Simulation summary

Formula  System  Theory  Remark  log10 of the reactive uptake coefficient at 400 °C
pristine W(110)  reaction MoO2Cl2 → MoOCl2* + O* at a full inhibitor layer of ethanol (bound by EtOH → C2H5O* + ½ H2; 6.7 per nm²), less one molecule per cell,, 1.48 nm² supercell, gas pressure 10 Pa  transition-state theory on rev-vdW-DF2//r²SCAN+rVV10  not checked against measurements; from a constrained structure, not a true saddle; the reference layer relaxed to a lower form; the top may be a constrained point on the way into the layer; the top of the way in, as none of the reaction's own was located; with estimated vibrations  -0.6